PBEsol run on Co₆NbAl (P4/mmm) finished: density of states within about 0.2 eV of the Fermi level = 1.214 states/eV per atom, spin polarisation near the Fermi level = -27.82 %, largest spin moment on one atom = 0.768 μB
PBE run on Al₃Cu (R-3m) (remark: doubtful) finished: density of states within about 0.2 eV of the Fermi level = 0.415 states/eV per atom, mean Fermi velocity = 9.182 10⁵ m/s
PBEsol run on CuIn₂ (Fm-3m) finished: density of states within about 0.2 eV of the Fermi level = 0.337 states/eV per atom, mean Fermi velocity = 12.74 10⁵ m/s, shear modulus (Hill average) = 32.03 GPa, Young's modulus (Hill average) = 83.50 GPa, elastic constant C11 = 112.0 GPa, elastic constant C12 = 50.23 GPa
PW91 run on MoW (Cmmm) finished: density of states within about 0.2 eV of the Fermi level = 0.539 states/eV per atom, mean Fermi velocity = 7.604 10⁵ m/s
revPBE run on orthorhombic platinum monosilicide (Pnma) finished: density of states within about 0.2 eV of the Fermi level = 0.232 states/eV per atom
WC run on PtSrSb (P-6m2), cell parameters taken from BaPtSb (remark: doubtful: the k-mesh, or the interpolation on it, may be too coarse) finished: density of states within about 0.2 eV of the Fermi level = 0.535 states/eV per atom, mean Fermi velocity = 5.559 10⁵ m/s
PBE run on Pd₂CoTi₃Ge₃ (Amm2), shear strain of +0.75% between the [010] and [001] directions finished: density of states within about 0.2 eV of the Fermi level = 0.778 states/eV per atom, energy relative to the unstrained cell = 0.186 meV/atom, shear stress = 0.533 GPa
MS2 run on CrScC₂ (P6₃/mmc) finished: density of states within about 0.2 eV of the Fermi level = 0.415 states/eV per atom
PBE run on HfSrBr₂ (P-3m1), cell parameters taken from SrHfI₂ finished: density of states within about 0.2 eV of the Fermi level = 0.663 states/eV per atom, mean Fermi velocity = 3.181 10⁵ m/s
PBE run on B11 TiAg (P4/nmm), -0.75% biaxial strain in the (001) plane finished: density of states within about 0.2 eV of the Fermi level = 0.513 states/eV per atom, energy relative to the unstrained cell = 1.186 meV/atom, mean in-plane stress, positive in tension = -1.089 GPa
PBEsol run on PbCdMg₂ (F-43m), cell parameters taken from Li₂CdPb finished: density of states within about 0.2 eV of the Fermi level = 0.366 states/eV per atom
PW91 run on Al₃Ni₃TaTi (R3m) finished: density of states within about 0.2 eV of the Fermi level = 0.322 states/eV per atom
PW91 run on NiTeSe (P3m1), uniaxial [0001] strain of +1% finished: density of states within about 0.2 eV of the Fermi level = 0.486 states/eV per atom, mean Fermi velocity = 5.169 10⁵ m/s, energy relative to the unstrained cell = 0.202 meV/atom, uniaxial stress, positive in tension = 0.431 GPa
LDA run on SnCdS₂ (P4mm) (remark: doubtful) finished: density of states within about 0.2 eV of the Fermi level = 0.155 states/eV per atom
PBE run on Mo₃TaAs₄ (P-6m2) finished: density of states within about 0.2 eV of the Fermi level = 0.412 states/eV per atom
PBE+D3(BJ) run on Zr2S3Te (P3m1), -3% biaxial strain in the (0001) plane finished: density of states within about 0.2 eV of the Fermi level = 0.563 states/eV per atom, energy relative to the unstrained cell = 17.66 meV/atom, mean in-plane stress, positive in tension = -4.149 GPa
PBE run on B2 CdAu (Pm-3m) finished: density of states within about 0.2 eV of the Fermi level = 0.246 states/eV per atom, mean Fermi velocity = 15.73 10⁵ m/s
PBE run on Ru₂CoSi₆ (Immm) finished: density of states within about 0.2 eV of the Fermi level = 0.340 states/eV per atom
PBEsol run on TaMo3CN (Cm), +2.25% biaxial strain in the (001) plane, other dimensions held finished: density of states within about 0.2 eV of the Fermi level = 0.576 states/eV per atom, energy relative to the unstrained cell = 24.66 meV/atom, mean in-plane stress, positive in tension = 13.64 GPa
vdW-DF-cx run on CrFeGe (P6₃/mmc) finished: density of states within about 0.2 eV of the Fermi level = 0.819 states/eV per atom, spin polarisation near the Fermi level = 21.97 %, largest spin moment on one atom = 2.065 μB
r2SCAN run on rock salt columbium carbide finished: density of states within about 0.2 eV of the Fermi level = 0.362 states/eV per atom, mean Fermi velocity = 8.264 10⁵ m/s
r²SCAN+rVV10 run on Ba2ZrRuO6 (P4/mmm), on the lattice of Sr2ZrRuO6 finished: density of states within about 0.2 eV of the Fermi level = 0.184 states/eV per atom, spin polarisation near the Fermi level = -87.49 %, largest spin moment on one atom = 1.477 μB
WC run on NiCoGe₄ (R-3m) finished: density of states within about 0.2 eV of the Fermi level = 0.335 states/eV per atom
LAK run on tungsten mononitride (I4/mmm), under biaxial strain of +2.4% in the (001) plane, other dimensions fixed finished: density of states within about 0.2 eV of the Fermi level = 0.527 states/eV per atom